Calculated properties

Compound  Space group  Case  Theory  Remark  Result
NHN(ads) → N2(ads) + H(ads) on the Ir(100) surface  -  -  optB88-vdW//rev-vdW-DF2  not checked against measurements  surface reaction energy ΔE, each adsorbate in its own cell -0.48 eV
single Sb adatom at a densely packed step edge of Cu(100)  -  -  r²SCAN+rVV10  not checked against measurements  atomic adsorption energy at the ascending step edge, relative to the free atom (negative if bound) -4.225 eV
the gas-phase dissociation SeMe(OSiMe3)⁻ → SeMe + OSiMe3⁻  -  -  ωB97M-V//ωB97X-D3(BJ)  not checked against measurements  0 K dissociation energy 0.59 eV
Nb–N hydrolysis step in wet etching of surface-oxidized niobium nitride by aqueous acid (H3O⁺ on the NbO(OH)2-NHNbO(OH)2 cluster)  -  3 additional explicit water molecules, 1 M etchant, hydrolysis  ωB97M-V/SMD//B3LYP-D4  this method missed its lab check; the change with temperature is unreliable; the metal has fewer neighbors than in many solids, so may react far more easily than its film; the metal may hold too few waters; ωB97M-V's barriers on metals are below measured ones; forms with a further bridge, which can be much lower, were left out  Gibbs free energy barrier at 80 °C (largest rise from the reactants or any preceding minimum) 23.3 kJ mol⁻¹; log10 of the per-bond transition state theory rate in s⁻¹ at 80 °C in 1 M etchant 9.4; Gibbs free energy barrier at 160 °C (largest rise from the reactants or any preceding minimum) 22.0 kJ mol⁻¹; log10 of the per-bond transition state theory rate in s⁻¹ at 160 °C in 1 M etchant 10.3
an O vacancy in a stack of monoclinic HfO2(010) between Mo(110) electrodes  -  9.2 Å from the electrode's outer plane at interface 1, in the monoclinic HfO2, at a site bonded to 4 Hf, 9.4×10¹³ per cm²  DFT-r2SCAN  one site in one model; not checked against measurements  formation energy with the electron reservoir at the electrode Fermi level and O2 molecules as the atomic reservoir 6.76 eV; energy to transfer this site's O into an inner interstitial site of the electrode (negative if energetically favourable) 5.98 eV; ΔE for O transfer from this site to the nearest interface (negative = exothermic) 2.07 eV
clean Ta(110)  -  C atom (in C6H18HfN3; bonded to 3 H and N; C-N 1.47 Å; one of 5 alike) of the adsorbed product of the step Hf(NMe2)4 → Hf(NMe2)3* + NMe2*, adsorbate coverage of 0.81 per nm²  r²SCAN on r²SCAN+rVV10 geometries  the product may have lower forms  ground-state Bader charge of C 0.25 e; Bader charge of C with the core hole (hole charge included) -0.82 e; gain in QTAIM electron population of the adsorbate due to the core hole (exaggerates the charge transfer) 0.61; range of initial-state C 1s core-level shifts among like atoms (max − min) 0.34 eV
NiAl  Pm-3m  K migration by the vacancy mechanism, on Al's site, paired with a vacancy of Al  DFT-r2SCAN  this method missed its lab check  Ea for diffusion at constant cv 1.60 eV
ordered Hf0.5Zr0.5O2  Pc, no. 7  C-on-O substitution complexed with a Mg-on-Hf substitution, polar orthorhombic phase, Hf and Zr in alternate (001) planes, charge -1, spin 1/2, on the O site with 2 Hf and 1 Zr at a mean 2.11 Å, about C1 symmetry, nucleus: Zr with 6 O at 2.06 to 2.44 Å and 1 C at 2.31 Å, 2.31 Å from the atom with the most spin  DD-PBE0 on HSE06 geometries  -  ⁹¹Zr nuclear quadrupole coupling constant (NQCC) 34.7 MHz; spin density integrated over the atom's Voronoi cell 0.041 electrons
defect complex of an oxygen vacancy and an added fluorine atom near the a-HfO2/a-SiO2 heterointerface  -  within non-crystalline HfO2, 2.7 Å from interface no. 1  DFT-r2SCAN  one site in one model; includes a wider rearrangement of the stack; a lower structure may be missing; not checked against measurements  binding energy of F relative to a free F atom (positive if bound), Fermi level at the VBM of amorphous HfO2 3.62 eV; binding energy Eb referenced to an isolated F atom, positive for a bound state, for the Fermi level at the middle of the amorphous HfO2 band gap 5.84 eV
AlAs (aluminum arsenide)  F-43m, no. 216  Fe_Al at the As core of the 90° Shockley partial dislocation, Burgers vector 1/6⟨112⟩, line along ⟨110⟩, glide plane (111), core structure: glide set, with the double-period reconstruction, one defect per 16.1 Å of line  HSE06 on r²SCAN geometries  the same calculation in r2SCAN missed its lab check in Si  segregation energy to the dislocation for charge state 0, sign chosen so that positive means attraction 0.01 eV
corundum (alumina)  -  Y-on-Al substitution complexed with a Zn-on-Al substitution, +2 charge state, S = 3/2, symmetry close to C1  PBEsol on HSE06 geometries  the ground state is unsure  total spin population on the Al atoms -0.03 electrons; total spin population on the O atoms 2.94 electrons; total spin population on the Y atoms 0.02 electrons; total spin population on the Zn atoms 0.07 electrons
Sc2O3 in the amorphous state  -  one N2 molecule, lowest-energy interstitial site of one cell, centre 2.39 Å from the nearest pristine host atom, shortest contact with the host N···Sc 2.44 Å  r²SCAN on r²SCAN+rVV10 geometries  not checked against measurements; a learned potential made the glass; for the intact gas, which may also react with the glass  dissolution energy (referenced to the free gas, negative if favorable) 1.43 eV